DFT results

| Crystal | Space group | Case | Theory | Remark | Result |
|---|---|---|---|---|---|
| δ-molybdenum mononitride | P6_3mc | - | TPSS | - | average DOS within approximately ±0.4 eV of the Fermi level 0.393 states/eV per atom |
| Mn2OSe | P-6m2 | under an applied pressure of 6 GPa | PBE | doubtful | average DOS within approximately ±0.4 eV of the Fermi level 0.479 states/eV per atom; spin polarisation near the Fermi level 29.08 %; maximum local spin moment 4.441 μB |
| HfSi8Ti7 | Cm | - | r²SCAN | - | average DOS within approximately ±0.4 eV of the Fermi level 0.362 states/eV per atom |
| Cu8HfSc3 | R3m | in the unit cell of Sc3HfIr8 | r²SCAN | - | average DOS within approximately ±0.4 eV of the Fermi level 0.820 states/eV per atom |
| N6Nb5Ti | R32 | - | PBEsol | - | average DOS within approximately ±0.4 eV of the Fermi level 0.296 states/eV per atom |
| CN2NbTi2 | Amm2 | - | LDA | - | average DOS within approximately ±0.4 eV of the Fermi level 0.382 states/eV per atom |
| Ti2CdSi | Imma | - | PBE | - | average DOS within approximately ±0.4 eV of the Fermi level 0.826 states/eV per atom |
| Mo2Nb2S7Se | P3m1 | - | PBE+D3(BJ) | doubtful | average DOS within approximately ±0.4 eV of the Fermi level 0.359 states/eV per atom |
| HfZr2Ti3N6 | C2/m | -1.5% biaxial strain in the (001) plane | PBEsol | - | average DOS within approximately ±0.4 eV of the Fermi level 0.405 states/eV per atom; strain energy per atom 9.209 meV/atom; average in-plane stress (tensile positive) -9.122 GPa |
| Cu7MgO8 | Pm | - | r²SCAN | - | average DOS within approximately ±0.4 eV of the Fermi level 0.944 states/eV per atom |
| MoSe4Ti | Imma | - | PBE+rVV10L | - | average DOS within approximately ±0.4 eV of the Fermi level 0.606 states/eV per atom |
| Fe2IrPd | P4/mmm | (001) in-plane biaxial strain of -1.6% | r²SCAN | doubtful: the average over energy may be far from the value at the Fermi level itself, and can even change the other way | average DOS within approximately ±0.4 eV of the Fermi level 0.543 states/eV per atom |
| CuO3Zn2 | P6_3mc | - | PBE | doubtful | average DOS within approximately ±0.4 eV of the Fermi level 0.508 states/eV per atom |
| tricobalt tetrasulfide (Co3S4) | Fd-3m | - | RPBE | - | average DOS within approximately ±0.4 eV of the Fermi level 0.733 states/eV per atom |
| C5W3Zr3 | Cm | - | PBEsol | - | average DOS within approximately ±0.4 eV of the Fermi level 0.363 states/eV per atom |
| CdZn11 | Pmm2 | -0.5% biaxial strain in the (100) plane | PBE | doubtful | average DOS within approximately ±0.4 eV of the Fermi level 0.250 states/eV per atom |
| Si8Ti3Zr | C222 | (001) in-plane biaxial strain of +1% | RPBE | - | average DOS within approximately ±0.4 eV of the Fermi level 0.368 states/eV per atom |
| Pt2SSe7Ta2 | Pm | (001) in-plane biaxial strain of +1.5% | optB88-vdW | - | average DOS within approximately ±0.4 eV of the Fermi level 0.362 states/eV per atom |
| Pt5SSe6Te3 | P3m1 | +1% biaxial strain in the (0001) plane, other dimensions held | optB88-vdW | - | average DOS within approximately ±0.4 eV of the Fermi level 0.344 states/eV per atom |
| VSi5C6 | P-4m2 | +2.25% uniaxial strain along [001] | PBEsol | - | average DOS within approximately ±0.4 eV of the Fermi level 0.216 states/eV per atom; strain energy per atom 4.430 meV/atom; stress along the uniaxial loading direction (positive for tension) 6.366 GPa |
| N6Nb5 | P6_3/mcm | +2.4% [11-20] uniaxial strain | PBEsol | doubtful | average DOS within approximately ±0.4 eV of the Fermi level 0.287 states/eV per atom |
| AsSe4W | I4_1/a | - | PBE | - | average DOS within approximately ±0.4 eV of the Fermi level 0.575 states/eV per atom |
| S5Se3Sn4 | Pm | in the unit cell of W4S5Se3 | PBE+D3(BJ) | - | average DOS within approximately ±0.4 eV of the Fermi level 0.359 states/eV per atom |
| Ge4S3SeTe4 | P3m1 | - | r²SCAN | - | average DOS within approximately ±0.4 eV of the Fermi level 0.588 states/eV per atom |
| C2GaV | P3m1 | (0001) in-plane biaxial strain of +2% | r²SCAN | doubtful: the average over energy may be far from the value at the Fermi level itself, and can even change the other way | average DOS within approximately ±0.4 eV of the Fermi level 0.325 states/eV per atom |
| PVZr | Pnma | (100) in-plane biaxial strain of -1% | PBEsol | - | average DOS within approximately ±0.4 eV of the Fermi level 0.497 states/eV per atom; strain energy per atom 3.597 meV/atom; average in-plane stress (tensile positive) -3.567 GPa |
| AlAsGa2N2 | P3m1 | - | PBE | - | average DOS within approximately ±0.4 eV of the Fermi level 0.157 states/eV per atom |
| Ni3RuSi8 | Cmmm | (001) in-plane biaxial strain of -0.5% | PBEsol | - | average DOS within approximately ±0.4 eV of the Fermi level 0.237 states/eV per atom; strain energy per atom 0.547 meV/atom; average in-plane stress (tensile positive) -1.371 GPa |
| HfMo2S8Sn | C2/m | - | PBE | - | average DOS within approximately ±0.4 eV of the Fermi level 0.506 states/eV per atom |
| C3Ge3Si4Sn2 | P3m1 | - | PBEsol | - | average DOS within approximately ±0.4 eV of the Fermi level 0.116 states/eV per atom |
| CoHfNiSi2 | Cmme | - | PBE | - | average DOS within approximately ±0.4 eV of the Fermi level 0.576 states/eV per atom |
| B4MoW | P-6m2 | - | SCAN | - | average DOS within approximately ±0.4 eV of the Fermi level 0.268 states/eV per atom |